1. pristine surface of amorphous InGaZnO₄, surface Zn atom (bonded to 3 O, and to N of the adsorbate; 1.6 Å below the adsorbate-free surface's top heavy atom) beside reacted SiH(NMe2)3 (split into C6H18N3Si (on O and Zn) and H (on Ga)), surface coverage 0.86 nm⁻²: PBEsol ΔSCF on r2SCAN+rVV10 geometries (remark: its lab check passed, but had no case like this; one small patch, and a learned potential made the glass; its calibration, in a metal, may not carry over; other products may be lower) binding energy Eb of the zinc 2p3/2 level with respect to the vacuum level of the surface without adsorbates (calibrated to one measured line) 1027.08 eV
2. silicon, point defect Tcᵢ, ground-state structure at each charge state q: hybrid DFT (HSE06) (-1/0) acceptor level above the valence band 0.97 eV, pressure coefficient of ε(0/-1) − EV -8 meV/GPa, pressure dependence of the (0/-1) level depth below EC, d(EC − ET)/dP -10 meV/GPa